Calculated properties

When interstitial F neighboring Nb at the Zr position (F<sub>i</sub>–Nb<sub>Zr</sub>) in baddeleyite (zirconia) (charge -1, spin 1/2, about C1 symmetry, nucleus: F with 3 Zr at 2.19 to 2.40 Å and 4 O at 2.29 to 2.45 Å, part of the defect, 3.31 Å from the atom with the most spin) is calculated with DD-PBE0 on HSE06 geometries, the ¹⁹F isotropic hfc constant is -3.07 MHz, the anisotropic ¹⁹F hyperfine constant b (A∥ = a + 2b) is 2.65 MHz and the Voronoi spin population of the atom is 0.004 electrons. We ran HSE on F at the O position neighboring F at the O position (F<sub>O</sub>–F<sub>O</sub>) in ferroelectric orthorhombic hafnium oxide (charge +1, spin 1/2, on the O site with 3 Hf at a mean 2.10 Å and the O site with 3 Hf at a mean 2.10 Å, about C1 symmetry, nucleus: F with 3 Hf at 2.14 to 2.31 Å, part of the defect, 2.31 Å from the atom with the most spin) (remark: this charge is never the stable one; the electron may be partly the host's own; in a test radical the isotropic part was over 25% off the all-electron value) and found that its ¹⁹F isotropic hfc constant is 183 MHz and its anisotropic ¹⁹F hyperfine constant b (A∥ = a + 2b) is 32.8 MHz.